## ZrMoN2 [R-3m]
optB88-vdW results
DOS within ~0.2 eV of EF: 0.570 states/eV per atom
Fermi-surface average of vF: 4.435 10⁵ m/s

## Ge6 Ni2 Ru1 [P-3m1, trigonal], cell parameters taken from RuNi2Si6
LAK results
DOS within ~0.2 eV of EF: 0.256 states/eV per atom

## ordered Si0.5Sn0.5 [R3m, rhombohedral]
AM05 results
remark: doubtful
DOS within ~0.2 eV of EF: 0.121 states/eV per atom

## Ag1 B1 Si1 [P6_3/mmc, hexagonal], pressurized to 10 GPa
optB86b-vdW results
DOS within ~0.2 eV of EF: 0.145 states/eV per atom